Relaxed structures from a DFT study of S on As's site at the As core of the 30° Shockley partial in AlAs (F-43m)

They can include metastable forms and reference structures, such as a clean host or a free molecule. Learned potentials proposed many of the starting structures, and made any amorphous part.

The defect in the dipole's cell (Al288As287S, charge -3), relaxed in r2SCAN:
576
Lattice="21.4726 -19.6914 0.9582 20.3661 19.6914 -0.876 0 0 16.0645" pbc="T T T"
As 12.515 9.409 -0.371
Al 14.849 10.224 -0.25
Al 28.779 10.277 -0.312
As 17.218 6.136 -0.206
As 24.195 6.14 -0.175
Al 19.541 6.952 -0.172
Al 26.505 6.966 -0.23
As 19.522 9.412 -0.182
As 26.477 9.421 -0.231
Al 21.844 10.236 -0.176
As 14.876 12.69 -0.222
Al 24.177 13.528 -0.165
Al 24.26 3.682 -0.122
As 21.855 12.694 -0.134
Al 17.21 13.508 -0.145
As 17.269 15.967 -0.052
As 24.218 15.981 -0.076
Al 19.605 16.802 -0.023
Al 12.965 -2.892 0.21
Al 26.904 -2.866 0.22
As 29.342 -6.962 0.388
Al 10.715 -6.164 0.413
As 10.682 -3.727 0.36
As 31.688 -3.6 0.372
Al 31.669 -6.089 0.477
As 8.405 -6.976 0.6
Al 6.17 -2.837 0.75
Al 34.043 -2.82 0.833
Al 4.102 0.384 1.03
As 6.397 -0.418 1.125
As 41.237 -0.427 1.101
Al 38.956 0.413 1.149
As 34.204 -0.374 1.234
As 4.273 2.856 1.251
Al 6.661 3.575 1.38
As 6.682 6.072 1.434
Al 34.543 3.756 1.479
As 34.585 6.206 1.509
As 32.234 3.026 1.636
Al 9.012 6.906 1.569
Al 11.346 10.255 1.613
As 11.4 2.756 1.694
As 13.696 6.105 1.711
Al 29.957 7.025 1.656
As 29.942 9.467 1.673
Al 13.729 3.628 1.785
Al 27.723 3.691 1.827
As 20.716 6.137 1.841
As 27.666 6.151 1.771
Al 16.025 6.935 1.789
Al 23.032 6.96 1.833
As 16.02 9.402 1.769
As 23.006 9.417 1.827
Al 18.349 10.224 1.824
Al 25.323 10.247 1.787
As 25.324 12.7 1.828
As 30.075 -0.43 1.917
As 18.465 2.863 1.882
As 25.421 2.86 1.892
Al 20.777 3.679 1.897
As 18.367 12.686 1.863
Al 20.695 13.513 1.882
S 9.57 -0.652 2.049
As 16.314 -0.418 2.011
As 23.253 -0.425 2.029
Al 11.655 0.306 2.031
Al 18.605 0.406 2.008
Al 25.556 0.402 2
As 20.743 15.97 1.973
Al 23.072 16.811 1.951
As 18.755 -16.814 2.22
Al 21.081 -15.993 2.194
As 18.824 -6.963 2.249
Al 21.14 -6.152 2.242
As 14.138 -3.707 2.219
As 21.08 -3.694 2.163
Al 16.428 -2.873 2.157
Al 23.395 -2.881 2.175
As 21.148 -13.529 2.26
Al 16.53 -12.686 2.306
Al 23.479 -12.719 2.281
As 23.496 -10.254 2.292
As 16.533 -10.231 2.319
Al 25.831 -9.457 2.349
Al 18.848 -9.42 2.28
As 25.816 -6.989 2.302
Al 14.182 -6.156 2.3
As 28.095 -3.696 2.27
Al 30.417 -2.833 2.307
Al 32.205 0.673 2.304
Al 11.896 -9.431 2.419
As 11.882 -6.991 2.401
Al 28.141 -6.158 2.371
Al 9.59 -2.928 2.41
As 30.499 -10.295 2.478
As 32.838 -6.951 2.517
Al 7.271 -6.148 2.637
Al 35.182 -6.162 2.733
As 7.278 -3.703 2.733
As 35.235 -3.699 2.822
Al 37.591 -2.887 2.922
As 2.835 -0.421 2.979
Al 0.555 0.414 3.04
As 37.801 -0.431 3.135
Al 35.506 0.374 3.228
Al 7.797 0.202 3.36
As 7.877 2.715 3.402
As 35.66 2.858 3.448
Al 33.43 7.021 3.532
As 10.192 6.067 3.605
As 12.517 9.412 3.643
Al 10.204 3.573 3.665
Al 31.142 3.836 3.676
As 31.103 6.268 3.661
Al 12.512 6.93 3.698
Al 28.784 10.266 3.701
As 14.957 2.855 3.824
As 28.887 2.864 3.824
As 17.218 6.135 3.81
As 24.196 6.139 3.839
Al 19.54 6.95 3.843
Al 26.505 6.97 3.783
As 19.52 9.409 3.833
As 26.477 9.423 3.784
Al 14.848 10.23 3.766
Al 21.842 10.231 3.84
As 14.87 12.699 3.795
As 21.949 2.857 3.915
Al 17.274 3.675 3.872
Al 24.255 3.681 3.892
As 21.847 12.686 3.88
Al 17.205 13.511 3.873
Al 24.168 13.517 3.852
As 24.194 15.965 3.936
As 12.861 -0.445 4.048
As 19.778 -0.417 4.03
As 26.687 -0.423 4.041
Al 15.135 0.399 3.998
Al 22.079 0.4 4.022
Al 28.989 0.385 3.961
As 17.258 15.972 3.972
Al 19.596 16.806 3.995
As 22.231 -16.814 4.193
Al 17.6 -15.994 4.24
Al 24.583 -16.008 4.215
As 17.599 -3.69 4.175
As 24.577 -3.706 4.207
Al 12.979 -2.896 4.23
Al 19.902 -2.873 4.157
Al 26.896 -2.873 4.244
As 17.67 -13.528 4.301
As 24.64 -13.539 4.288
Al 19.99 -12.71 4.272
As 20.005 -10.247 4.287
Al 15.372 -9.415 4.334
Al 22.329 -9.435 4.294
As 15.349 -6.965 4.306
As 22.31 -6.973 4.26
Al 24.636 -6.167 4.293
Al 17.656 -6.145 4.253
Al 26.992 -12.766 4.381
As 27.008 -10.283 4.371
As 13.061 -10.227 4.418
As 29.345 -6.961 4.403
Al 10.728 -6.192 4.425
As 10.713 -3.762 4.402
As 31.7 -3.593 4.384
Al 29.336 -9.446 4.463
Al 31.673 -6.086 4.491
As 8.412 -6.986 4.618
Al 6.135 -2.853 4.792
Al 34.078 -2.852 4.835
Al 32.271 0.673 4.893
Al 3.981 0.404 5.012
As 6.223 -0.433 5.135
As 41.214 -0.42 5.115
Al 38.921 0.41 5.179
As 34.404 -0.442 5.269
As 4.266 2.862 5.262
Al 6.67 3.559 5.394
As 6.682 6.062 5.435
Al 34.564 3.762 5.476
As 34.593 6.209 5.519
Al 9.012 6.902 5.586
Al 11.345 10.254 5.629
As 9.388 -0.507 5.73
As 11.443 2.801 5.718
As 32.275 3.005 5.655
As 13.71 6.13 5.729
Al 29.952 7.034 5.688
As 29.941 9.473 5.698
Al 13.75 3.659 5.808
Al 27.714 3.695 5.817
As 27.662 6.154 5.784
Al 16.035 6.948 5.805
Al 23.03 6.955 5.848
As 16.025 9.412 5.783
As 23.002 9.411 5.843
Al 18.353 10.227 5.839
Al 25.318 10.238 5.805
As 25.313 12.687 5.844
As 18.464 2.862 5.899
As 25.414 2.861 5.904
Al 20.777 3.676 5.914
As 20.715 6.135 5.858
As 18.369 12.687 5.877
Al 20.694 13.513 5.897
As 16.309 -0.416 6.027
As 30.268 -0.364 5.961
Al 11.619 0.335 6.022
Al 18.603 0.406 6.023
Al 25.526 0.403 6.027
As 20.739 15.969 5.985
Al 23.065 16.811 5.967
As 23.232 -0.428 6.051
As 18.744 -16.816 6.235
Al 21.073 -15.993 6.207
As 14.14 -3.703 6.245
As 21.076 -3.695 6.181
Al 16.428 -2.87 6.175
Al 23.39 -2.883 6.193
As 21.145 -13.528 6.274
Al 16.535 -12.682 6.32
Al 23.478 -12.718 6.293
As 23.498 -10.251 6.306
As 16.534 -10.229 6.336
Al 18.848 -9.419 6.296
As 18.823 -6.963 6.266
As 25.825 -6.98 6.317
Al 14.183 -6.152 6.318
Al 21.138 -6.152 6.259
As 28.121 -3.675 6.283
Al 30.447 -2.797 6.32
Al 25.834 -9.451 6.362
Al 11.897 -9.43 6.441
As 11.885 -6.992 6.425
Al 28.152 -6.143 6.385
Al 9.531 -2.846 6.38
As 30.499 -10.298 6.493
As 32.835 -6.952 6.533
Al 7.258 -6.164 6.652
As 7.259 -3.734 6.746
Al 35.177 -6.161 6.758
As 35.221 -3.697 6.863
Al 37.575 -2.879 6.947
As 2.808 -0.419 7.002
Al 0.539 0.416 7.056
As 37.751 -0.418 7.183
Al 7.665 0.256 7.259
Al 35.457 0.438 7.309
As 7.84 2.759 7.434
As 35.657 2.899 7.475
Al 33.431 7.006 7.548
As 10.189 6.067 7.623
Al 10.193 3.568 7.673
Al 31.119 3.768 7.668
As 31.113 6.217 7.668
Al 12.51 6.933 7.714
As 12.516 9.415 7.66
Al 28.78 10.274 7.72
As 14.962 2.86 7.842
As 28.852 2.886 7.831
As 17.221 6.138 7.827
Al 26.505 6.964 7.802
As 19.52 9.411 7.85
As 26.477 9.418 7.801
Al 14.85 10.227 7.782
As 14.875 12.692 7.809
Al 29.021 0.436 7.914
As 21.952 2.857 7.934
Al 17.276 3.677 7.89
Al 24.259 3.681 7.911
As 24.194 6.138 7.857
Al 19.542 6.952 7.86
Al 21.841 10.233 7.856
As 21.845 12.688 7.896
Al 17.208 13.509 7.887
Al 24.165 13.52 7.867
As 12.841 -0.431 8.05
As 26.721 -0.415 8.029
Al 15.117 0.4 8.012
Al 22.071 0.399 8.046
As 17.264 15.968 7.98
As 24.191 15.97 7.952
Al 19.598 16.803 8.009
As 19.771 -0.418 8.05
As 22.225 -16.812 8.205
Al 24.576 -16.002 8.226
As 17.596 -3.691 8.194
As 24.583 -3.7 8.22
Al 12.951 -2.879 8.239
Al 19.899 -2.873 8.176
Al 17.605 -15.985 8.261
As 17.672 -13.521 8.319
As 24.638 -13.535 8.302
Al 19.991 -12.706 8.288
As 20.007 -10.243 8.303
Al 22.331 -9.432 8.309
As 15.346 -6.967 8.325
As 22.313 -6.97 8.276
Al 24.639 -6.162 8.307
Al 17.653 -6.146 8.271
Al 26.904 -2.866 8.253
Al 26.991 -12.767 8.384
As 27.007 -10.284 8.381
As 13.059 -10.238 8.436
Al 15.369 -9.418 8.352
As 29.343 -6.962 8.419
Al 10.717 -6.16 8.431
As 10.678 -3.731 8.378
As 31.689 -3.6 8.404
Al 29.335 -9.446 8.477
Al 31.67 -6.088 8.509
As 8.409 -6.982 8.634
Al 6.138 -2.856 8.796
Al 34.045 -2.819 8.866
Al 3.969 0.412 9.029
As 6.213 -0.426 9.117
As 41.225 -0.425 9.132
Al 38.946 0.413 9.181
As 34.209 -0.374 9.269
As 4.252 2.871 9.277
Al 6.646 3.604 9.408
Al 34.544 3.757 9.513
As 6.673 6.094 9.455
As 34.586 6.207 9.544
Al 9.011 6.911 9.6
Al 11.347 10.258 9.646
As 11.438 2.799 9.728
As 32.235 3.026 9.669
As 13.709 6.13 9.744
Al 29.957 7.025 9.688
As 29.942 9.466 9.705
As 9.406 -0.524 9.763
Al 13.744 3.659 9.821
As 27.666 6.15 9.803
Al 16.035 6.948 9.822
As 16.025 9.413 9.801
Al 25.317 10.239 9.818
As 30.077 -0.43 9.949
As 18.464 2.862 9.916
As 25.421 2.86 9.924
Al 20.776 3.677 9.93
Al 27.723 3.69 9.86
As 20.714 6.135 9.874
Al 23.029 6.956 9.865
As 23.001 9.411 9.859
Al 18.352 10.229 9.856
As 18.367 12.69 9.896
As 25.312 12.688 9.857
Al 20.693 13.514 9.915
As 16.299 -0.413 10.042
Al 11.617 0.331 10.046
Al 18.593 0.405 10.04
Al 25.555 0.402 10.033
As 20.736 15.971 10.005
Al 23.062 16.812 9.983
As 23.251 -0.425 10.063
Al 21.074 -15.99 10.222
As 21.079 -3.694 10.197
Al 16.416 -2.868 10.189
Al 23.394 -2.882 10.208
As 18.75 -16.814 10.25
As 21.146 -13.526 10.29
Al 16.531 -12.685 10.34
Al 23.478 -12.716 10.309
As 23.496 -10.252 10.322
Al 18.848 -9.42 10.313
As 18.823 -6.963 10.283
As 25.817 -6.987 10.332
Al 21.139 -6.152 10.275
Al 14.174 -6.145 10.331
As 14.125 -3.696 10.251
As 28.096 -3.696 10.302
Al 30.418 -2.833 10.34
Al 32.208 0.673 10.337
As 16.533 -10.231 10.353
Al 25.831 -9.455 10.374
As 11.875 -6.981 10.431
Al 28.142 -6.158 10.402
Al 9.542 -2.845 10.4
As 30.499 -10.291 10.509
Al 11.894 -9.422 10.452
As 32.839 -6.949 10.549
Al 7.256 -6.161 10.665
Al 35.183 -6.16 10.766
As 7.264 -3.732 10.755
As 35.236 -3.697 10.856
Al 37.593 -2.886 10.958
As 2.797 -0.417 11.022
Al 0.527 0.416 11.082
As 37.807 -0.431 11.176
Al 7.628 0.284 11.18
Al 35.51 0.374 11.265
As 7.827 2.777 11.432
As 35.662 2.857 11.481
As 10.187 6.069 11.637
Al 33.429 7.027 11.566
Al 10.187 3.57 11.676
Al 31.143 3.837 11.708
As 31.103 6.27 11.695
Al 12.509 6.933 11.728
As 12.517 9.416 11.677
Al 28.783 10.267 11.732
As 17.22 6.137 11.843
Al 26.505 6.969 11.816
As 26.476 9.422 11.816
Al 14.849 10.233 11.799
As 14.872 12.701 11.828
As 14.96 2.859 11.856
As 21.948 2.856 11.949
As 28.888 2.865 11.857
Al 17.274 3.676 11.906
Al 24.253 3.68 11.925
As 24.195 6.138 11.872
Al 19.541 6.951 11.876
As 19.521 9.41 11.865
Al 21.842 10.233 11.872
As 21.848 12.688 11.912
Al 17.208 13.513 11.908
Al 24.167 13.52 11.881
Al 15.115 0.399 12.033
Al 28.99 0.385 11.993
As 17.262 15.974 12.007
As 24.197 15.97 11.965
Al 19.601 16.808 12.033
As 12.841 -0.43 12.079
As 19.77 -0.417 12.063
As 26.688 -0.423 12.072
Al 22.073 0.398 12.055
As 22.219 -16.811 12.223
Al 24.566 -15.997 12.242
As 17.592 -3.688 12.206
As 24.578 -3.707 12.239
Al 19.897 -2.873 12.189
Al 17.601 -15.995 12.274
As 17.672 -13.529 12.334
As 24.635 -13.531 12.32
Al 19.992 -12.711 12.306
As 20.007 -10.247 12.32
Al 22.331 -9.436 12.327
As 15.343 -6.961 12.337
As 22.311 -6.974 12.293
Al 24.637 -6.168 12.325
Al 17.651 -6.143 12.286
Al 12.948 -2.878 12.255
Al 26.896 -2.873 12.276
Al 26.984 -12.747 12.403
As 27.005 -10.269 12.399
Al 15.37 -9.411 12.366
As 29.346 -6.958 12.435
Al 10.717 -6.162 12.449
As 10.678 -3.736 12.403
As 31.702 -3.592 12.417
As 13.057 -10.219 12.452
Al 29.337 -9.442 12.495
Al 31.674 -6.084 12.524
As 8.409 -6.987 12.646
Al 6.146 -2.866 12.801
Al 34.079 -2.851 12.869
Al 32.273 0.673 12.926
Al 3.97 0.414 13.038
As 6.217 -0.423 13.072
As 41.225 -0.42 13.173
Al 38.928 0.409 13.224
As 34.405 -0.442 13.304
As 4.251 2.873 13.289
Al 6.636 3.622 13.406
Al 34.565 3.762 13.508
As 6.67 6.106 13.467
As 34.593 6.21 13.55
Al 9.011 6.908 13.616
As 11.435 2.802 13.737
As 32.276 3.005 13.688
Al 29.952 7.036 13.721
As 29.939 9.476 13.731
Al 11.346 10.256 13.662
Al 13.743 3.659 13.833
Al 27.714 3.695 13.849
As 13.708 6.13 13.759
As 27.662 6.155 13.817
Al 16.034 6.948 13.837
As 16.026 9.412 13.816
Al 25.317 10.238 13.835
As 9.415 -0.527 13.888
As 18.463 2.861 13.933
As 25.414 2.861 13.936
Al 20.776 3.676 13.948
As 20.714 6.134 13.891
Al 23.03 6.955 13.881
As 23.001 9.411 13.876
Al 18.354 10.229 13.872
As 18.373 12.689 13.91
As 25.311 12.687 13.874
Al 20.701 13.516 13.931
As 30.268 -0.364 13.993
As 20.753 15.974 14.021
Al 23.084 16.816 14.002
As 16.298 -0.415 14.064
As 23.231 -0.429 14.081
Al 11.614 0.34 14.068
Al 18.595 0.404 14.058
Al 25.525 0.402 14.059
Al 21.074 -15.994 14.244
As 21.075 -3.696 14.211
Al 16.419 -2.87 14.206
Al 23.39 -2.884 14.224
As 18.746 -16.816 14.27
As 21.147 -13.529 14.31
Al 23.48 -12.719 14.331
As 23.499 -10.252 14.342
Al 18.849 -9.419 14.328
As 18.822 -6.963 14.296
Al 21.138 -6.153 14.29
Al 14.176 -6.148 14.348
As 14.128 -3.701 14.265
As 28.121 -3.674 14.315
Al 16.536 -12.682 14.352
As 16.534 -10.228 14.366
Al 25.835 -9.452 14.398
As 25.825 -6.98 14.351
Al 28.152 -6.143 14.418
Al 9.537 -2.853 14.419
Al 30.447 -2.796 14.353
As 30.5 -10.293 14.527
Al 11.892 -9.416 14.474
As 11.872 -6.974 14.455
As 32.836 -6.95 14.567
Al 7.255 -6.164 14.675
Al 35.178 -6.16 14.792
As 7.262 -3.735 14.768
As 35.223 -3.697 14.896
Al 37.577 -2.879 14.982
As 2.871 -0.416 15.068
Al 7.529 0.311 15.117
Al 0.583 0.411 15.107
As 37.752 -0.419 15.221
Al 35.457 0.439 15.343
As 7.811 2.786 15.425
As 35.659 2.899 15.507
Al 33.43 7.007 15.577
Al 10.174 3.558 15.679
Al 31.119 3.769 15.7
As 10.184 6.059 15.655
As 31.112 6.218 15.7
Al 12.506 6.925 15.745
Al 29.021 0.436 15.945
As 14.955 2.853 15.87
As 28.852 2.887 15.863
Al 17.272 3.674 15.923
As 21.952 2.857 15.966
As 12.838 -0.445 16.095
As 19.773 -0.418 16.08
As 26.721 -0.415 16.06
Al 15.119 0.396 16.06
Al 22.073 0.399 16.077
As 22.233 -16.814 16.242
As 17.596 -3.692 16.221
Al 19.9 -2.874 16.206
Al 17.608 -15.986 16.295
Al 24.582 -16.008 16.267
As 24.64 -13.54 16.341
Al 19.993 -12.707 16.323
As 20.008 -10.244 16.336
Al 22.331 -9.433 16.343
As 22.313 -6.971 16.308
Al 24.639 -6.163 16.341
Al 17.653 -6.147 16.301
As 24.583 -3.701 16.252
As 17.673 -13.522 16.351
Al 26.991 -12.765 16.433
As 27.007 -10.283 16.422
Al 15.369 -9.419 16.381
As 15.345 -6.968 16.352
As 13.058 -10.236 16.463
Al 29.335 -9.445 16.511
